According to RPBE on rescaled rev-vdW-DF2 geometries, W in place of one Ni atom 1.4 Å below the Al-terminated NiAl(100) surface (remark: the same calculation in rev-vdW-DF2 missed its lab check on pure metals) has a segregation energy (from the like site 4.3 Å deep, negative if this site is favored) of -0.77 eV.

According to RPBE on r2SCAN geometries, Sn on Ti's site at the top of the slip by 1/3[-12-10] on (10-10) in Ti [P63/mmc] (remark: not checked against measurements) has a segregation energy (on the site nearest the fault plane, negative if bound) of -0.026 eV and a segregation energy (on the lowest site near the fault, negative if bound) of -0.242 eV.